Ce2Cl5F2 in Cmmm, orthorhombic by r²SCAN+U => mean atomic volume 29.9 A^3/atom
Cu2Ni2O5 in C2/m by r²SCAN+U => mean atomic volume 9.8 A^3/atom
C2N7NbTa2Zr6 in R3m, rhombohedral by r2SCAN meta-GGA => mean atomic volume 11.7 A^3/atom
GaSb2Sc in P2/m, monoclinic by r²SCAN+rVV10 => mean atomic volume 26.0 A^3/atom
PtSb4Zr2 in P21/m, monoclinic by r²SCAN+rVV10 => mean atomic volume 22.7 A^3/atom
NbSe2V2 in P-3, trigonal by r²SCAN+rVV10 => mean atomic volume 18.4 A^3/atom
GaSi3 in P-3m1, trigonal by r2SCAN meta-GGA => mean atomic volume 20.3 A^3/atom
Fe6Ni2O15Te2 in R32, rhombohedral by r²SCAN+U+rVV10 => mean atomic volume 11.8 A^3/atom
CuInO in P3 by r2SCAN meta-GGA => mean atomic volume 13.8 A^3/atom
Hf3MoN6 in Pnma, orthorhombic by r2SCAN meta-GGA => mean atomic volume 13.3 A^3/atom
CoFeO5V in C2/c, monoclinic by r²SCAN+U => mean atomic volume 12.1 A^3/atom
MoN4 in P312, trigonal by r2SCAN meta-GGA => mean atomic volume 14.3 A^3/atom